First-principles data

Within PBEsol+DMFT, ZnRhLaGe2 in I-4m2 is found to have a calculated E_g of 0.00 eV.

Within mBJ, ordered Sc0.25In0.5Al0.25N in Cmmm (P = 1.5 GPa) is found to have a calculated E_g of 2.13 eV.

AuCuPd2V6 in Amm2 (under uniaxial strain of -1% in the [001] direction) was studied in r²SCAN, where its calculated E_g equals 0.00 eV.

Within HISS, Sn2Ca in P-3m1 (under uniaxial strain of +3% in the [11-20] direction) is found to have a calculated E_g of 0.00 eV.

Within r²SCAN, GaCdCsCl6 in P312 (with the lattice vectors of CsPbGaCl6) is found to have a calculated E_g of 3.66 eV.

ZnNiPdLa in R3m was studied in HSE, where its calculated E_g equals 0.00 eV.

ordered Sn0.5Ge0.5S0.25Se0.75 in R3m (under uniaxial strain of +0.75% in the [11-20] direction) was studied in GGA-PBEsol, where its calculated E_g equals 0.24 eV.

Within DFT-LDA, AlMoO4 in Cmmm (with the lattice vectors of MoInO4) is found to have a calculated E_g of 0.00 eV.